Formula  Space group  Theory  Result
La12Ni6Ag  Im-3  r2SCAN  La 5d orbital occupancy per atom 2.3; band center ε_5d − E_F of occupied La states -1.57 eV; La 4f orbital occupancy per atom 0.2; band center ε_4f − E_F of occupied La states -1.44 eV; Ni 3d orbital occupancy per atom 8.8; band center ε_3d − E_F of occupied Ni states -2.13 eV
LaMg10Pd2  Fmmm  r2SCAN  La 5d orbital occupancy per atom 3.1; band center ε_5d − E_F of occupied La states -1.27 eV; La 4f orbital occupancy per atom 0.1; band center ε_4f − E_F of occupied La states -1.03 eV; Pd 4d orbital occupancy per atom 9.6; band center ε_4d − E_F of occupied Pd states -3.10 eV